Computed values

Task: estimate the HSE06 result for the (10-10) surface of SrCu3Si2 (P63/mmc) (3.5 Å film) (remark: doubtful).
Answer: work function 3.46 eV

Task: estimate the LDA result for an In dopant on a Cd site in CdBa<sub>2</sub>H<sub>6</sub> (I4/mmm) (1 out of 5) (remark: doubtful: it includes the strain energy of another functional's geometry).
Answer: substitution energy 0.96 eV

Q: What does BEEF-vdW give for a neutral Ni antisite on the Cu site (next to 8 Cu and 4 Ni) in Cu<sub>2</sub>Ni<sub>3</sub>Co<sub>2</sub> (I4mm) (35-atom host supercell, chemical potentials taken from the elemental phases) (remark: doubtful: it includes the strain energy of another functional's geometry)?
A: The defect formation energy is -0.02 eV.

Task: estimate the HSE06 result for MgAgCu (P4/nmm).
Answer: calculated band gap 0.00 eV

Task: estimate the r2SCAN result for As substituting for Te (site 1 of 3) in Sc4STe5 (P-1) (1 in 15).
Answer: substitution energy 0.78 eV

Q: What does HSEsol give for Sn<sub>2</sub>Hg<sub>2</sub>RbCs<sub>3</sub> (Pm)?
A: The calculated widest gap near the Fermi level is 0.689 eV and the calculated gap between filled and empty levels is 0.689 eV.

Q: What does PBEsol give for a N dopant on an O site (5-fold site) in NbScSr<sub>2</sub>O<sub>6</sub> (C2/m) (1 out of 24)?
A: The calculated widest gap near the Fermi level is 2.146 eV and the calculated gap between filled and empty levels is 0.269 eV.

Task: estimate the r2SCAN result for a neutral vacancy on the C sublattice (site 1 of 3) in Si<sub>3</sub>C (R3) (48-atom supercell).
Answer: mean outward shift of the defect site's first shell of neighbours -0.084 Å and largest shift of a host atom 0.800 Å

Task: estimate the r2SCAN result for a Te dopant on an As site (6-fold site) in WAs<sub>2</sub> (C2/m) (1 out of 24).
Answer: density of states within about 0.4 eV of the Fermi level 0.399 states/eV per atom

Q: What does PBEsol give for the L21 InPt<sub>2</sub>Sc (110) surface (4.6 Å slab) (remark: doubtful)?
A: The work function is 4.00 eV.

Q: What does PBEsol+D3(BJ) give for GeSiC (P-3m1)?
A: The density of states within about 0.4 eV of the Fermi level is 0.114 states/eV per atom.

Task: estimate the TASK result for a Lu dopant on a Zr site in ZrSiO<sub>4</sub> (I4<sub>1</sub>/amd) (1 out of 8) (remark: doubtful: the moment doesn't fit the electron count, so bands are partly filled on this k-mesh).
Answer: calculated widest gap near the Fermi level 5.879 eV and calculated gap between filled and empty levels 0.000 eV
Experimentally, undoped ZrSiO4 (body-centred tetragonal, I41/amd) has a band gap of 6.5 eV (approximate experimental value).

Q: What does r2SCAN give for the (110) surface of Hf5Ru4Ni (P4/mmm) (6.8 Å film)?
A: The calculated band gap is 0.00 eV.

Task: estimate the r2SCAN result for Al<sub>3</sub>Pt<sub>2</sub> (C2/m).
Answer: density of states within about 0.4 eV of the Fermi level 0.176 states/eV per atom

Task: estimate the TM result for the (100) surface of Cu2GeSeTe2 (Imm2) (8.5 Å film) (remark: doubtful: it includes the strain energy of another functional's geometry).
Answer: surface energy 0.41 J/m²

Task: estimate the PBEsol result for InPd<sub>6</sub>W (P4/mmm).
Answer: volume 15.1 Å³ per atom